Simulation summary

Q: What does RPBE give for hcp Ru Σ7 (0001) twist grain boundary containing Cu (one impurity atom per 1.33 nm²) (remark: the same calculation in r2SCAN missed its lab check)?
A: The segregation energy at the preferred site with respect to the substitutional position in bulk Ru (negative = exothermic) is -0.55 eV.

Task: estimate the DFT (PBEsol) result for Ni at the Ru/TiN coincidence phase boundary, (0001) plane of Ru against the Ti-terminated (111) plane of TiN (A = 1.01 nm² per solute, coincidence lattice of 16:13 surface meshes, azimuthal rotation 13.9°, TiN strained by 0.3% and 0.3%) (remark: not checked against measurements; an idealized interface, with no sites tried inside the TiN).
Answer: segregation energy at the preferred site with respect to the substitutional position in bulk Ru (negative = exothermic) -0.59 eV

Task: estimate the DFT (r2SCAN) result for W at the coincidence interface between Ru(0001) and bcc Ta(110) (substituting on the most open Ru site, one solute atom per 0.76 nm², matched at 6:5 surface cells, rotated by 19.5°, Ta strained by 0.2% and -1.8%) (remark: not checked against measurements; an idealized interface, with no sites tried inside the Ta).
Answer: E_seg vs. substitutional solute in bulk Ru (E_seg < 0: segregation favored) 0.33 eV

Q: What does DFT (r2SCAN) give for interfacial Cl in the Ru(0001)/β-Si3N4(0001) coincidence-lattice supercell (solute occupying an Ru site 0.7 Å from the interface plane, one per 1.58 nm², surface cells matched 25:3, rotated by 30°, Si3N4 strained 2.6% and 2.6%) (remark: not checked against measurements; an idealized interface, with no sites tried inside the Si3N4)?
A: The E_seg vs. substitutional solute in bulk Ru (E_seg < 0: segregation favored) is -2.11 eV.

Q: What does DFT (r2SCAN) give for Si at the coincidence interface of Ru(0001) with Al-terminated α-Al2O3(0001) (ground-state interstitial site, one solute per 0.76 nm² of interface, 3:1 surface-cell match, rotation angle 30°, Al2O3 under -1.6% and -1.6% in-plane strain) (remark: not checked against measurements; an idealized interface, with no sites tried inside the Al2O3; the cell's two interfaces act on each other across the thin layer)?
A: The E_seg vs. substitutional solute in bulk Ru (E_seg < 0: segregation favored) is 0.77 eV.

Q: What does DFT (r2SCAN) give for Mn segregated to the coincidence interface between Ru(0001) and Ta-terminated TaN(0001) in the WC structure (solute on the most compressed Ru site, one per 1.01 nm², 16:13 cell match, 13.9° rotation, TaN strain 2.2% and 2.2%) (remark: not checked against measurements; an idealized interface, with no sites tried inside the TaN)?
A: The E_seg vs. substitutional solute in bulk Ru (E_seg < 0: segregation favored) is -0.06 eV.

Q: What does r²SCAN+rVV10 give for Mo solute at the Ru(0001)∥BLG coincidence-lattice interface (substituting on the most compressed Ru site, one solute atom per 0.82 nm², matched at 13:16 surface cells, rotated by 13.9°, graphene strained by -1% and -1%) (remark: not checked against measurements; an idealized interface, with no sites tried inside the graphene)?
A: The E_seg vs. substitutional solute in bulk Ru (E_seg < 0: segregation favored) is -0.15 eV.